First-principles data

When WO$_{2}$(NH$_{2}$)$_{2}$⁻(g) → WO(NH$_{2}$)$_{2}$(g) + O⁻(g) is calculated with ωB97M-V//ωB97X-D3(BJ) (remark: not checked against measurements), the fragmentation energy at 0 K is 6.29 eV.

When gaseous V(SH)2 (name: bis(sulfanyl)vanadium) is calculated with ωB97M-V//ωB97X-D3(BJ) (remark: not checked against measurements), the ionization energy (adiabatic) is 8.11 eV, the vertical electron affinity is 1.51 eV, the adiabatic electron affinity is 1.59 eV and the vertical detachment energy of the anion is 1.66 eV.

When an isolated 0.69 nm thick (100) slab of TaAs (I4$_{1}$md) (4 atomic layers) is calculated with RPBE on rescaled r2SCAN geometries (remark: this method missed its lab check on elements' work functions), the work function is 4.62 eV.

We ran ωB97M-V/SMD//B3LYP-D4 on rupture of the Si–O linkage of Si(OSiH$_{3}$)F$_{2}$-OSiH$_{3}$ (a molecular model of SiO$_{2}$) on attack by HF together with CH3COOH in water (3 further explicit waters, etchant at 1 mol/L, its parts already together, associative path) (remark: this method missed its lab check; in ωB97M-V/SMD it lies below a neighboring minimum, so is no barrier from that side) and found that its G(TS2) − G(separated reactants) for Si–O bond breaking with H transfer at 25 °C is 34.3 kJ/mol.

We ran PBE0-D3(BJ)//ωB97X-D3(BJ) on the gas-phase abstraction Ru(EtCp)(dmpd) + CH3 → Ru(cyclo[C(CH2CH2)CHCHCHCH])(dmpd) + CH4 (dmpd: 2,4-dimethylpentadienyl) (remark: the same calculation in ωB97M-V missed its lab check on transition metals' reaction enthalpies) and found that its Δ$_{r}$H(298 K) is 35.2 kJ/mol.

We ran r2SCAN+rVV10 on one Ar atom in amorphous phase of Si$_{4}$O$_{5}$N$_{2}$ (at one cell's bottleneck, in a ring of 8 Si, 4 N and 4 O atoms, centred 1.83 Å from the nearest atom of the undisturbed glass, closest contact Ar to O 2.45 Å, at the transition state) (remark: a learned potential made the glass) and found that its ω$_{harm}$ of the guest (highest mode, fixed host) is 290 1/cm and its harmonic wavenumber ν̃ of the 2nd highest guest mode in a rigid glass matrix is 260 1/cm.

We ran HSE06-D3(BJ)//r2SCAN+rVV10 on the ligand transfer F* + AlCl(CH3)2 → CH3* + AlFCl(CH3), which hands CH3 to a top Zr atom (originally bonded to 6 F; already with 2 CH3 in place of as many F) on β-ZrF$_{4}$ (100) surface (1.54 nm² cell) (remark: r2SCAN+rVV10 missed its lab check on barriers; a higher saddle may lie on the way; a lower path may exist; the barrier may be largely the molecule's release from another site; the saddle may be that of another motion; this method's largest rise lies between other states) and found that its activation energy E$_{a}$, referenced to the adsorbed state is 2.05 eV, its E$_{TS}$ relative to the separated reactants is 0.56 eV and its barrier for the reverse step, starting from an intermediate is 1.13 eV.

When an Al atom (bonded to 3 N of the surface) of reacted AlMe3 (split into Al (on N) and 3 × CH3 (on Si)) on clean β-Si$_{3}$N$_{4}$(0001) surface (coverage 0.67 per nm²) is calculated with r2SCAN ΔSCF on r2SCAN+rVV10 geometries (remark: its lab check passed, but had no case like this; the surface is metastable, as it has a lower form; its calibration, in a metal, may not carry over; other products may be lower), the Al 2p3/2 core-level binding energy (CLBE, from the surface's pre-adsorption vacuum level, aligned to one measured peak) is 80.32 eV.

We ran HSE06 + transition-state theory with a kT/h prefactor on a Si dangling bond with back-bonds to two Si and one Ge near the interface between the HfO$_{2}$/SiO$_{2}$ bilayer and Si$_{0.5}$Ge$_{0.5}$(001) pseudomorphic to Si (0.5 Å into the Si0.5Ge0.5 from interface 1, the upper (001) face of Si0.5Ge0.5 against SiO2, total charge 0, reaction: Si• + H2 → Si-H + H) (remark: one path at one site in one model; the bonds that change differ from those named; the released atom ends up bonded, not free; this method missed its lab check) and found that its log10 of the forward rate constant (s⁻¹) from the ZPE-corrected barrier at 125 °C is -3.5, its log10 of the forward rate constant (s⁻¹) from the ZPE-corrected barrier at 400 °C is 3.4, its log10 of the ZPE-corrected reverse rate constant in s⁻¹ at 125 °C is -0.4 and its log10 of the ZPE-corrected reverse rate constant in s⁻¹ at 400 °C is 5.3.

We ran r2SCAN+rVV10 on the reaction [C6H6N]* + Mo(C6H6)2 → [C6H6N]Mo(C6H6)* + C6H6 at a full inhibitor layer of aniline (bound by aniline → C6H6N* + ½ H2; 4.5 per nm²), less one molecule per cell, on pristine TiN(100) (1.78 nm² cell) (remark: an unconfirmed saddle; other bonds change too) and found that its q$_{Bader}$ of the reacting N atom at the transition state is -1.24 e and its q$_{Bader}$ of the reacting Mo atom at the transition state is 1.33 e.

When the isolated neutral Mg–Sb diatomic system (lowest electronic state found, head-on collision, by centre-of-mass energy) is calculated with scalar-relativistic Hartree-Fock (remark: not checked against measurements), the apsis of the collision at 1000 eV is 0.528 Å.

When WSi$_{2}$ (I4/mmm) (C11b structure, under a constant hydrostatic pressure of 8 GPa) is calculated with r²SCAN, the lattice parameter a is 3.174 Å and the c is 7.731 Å. In experiments on WSi2 (tetragonal, I4/mmm) at ambient pressure, a = 3.211 Å.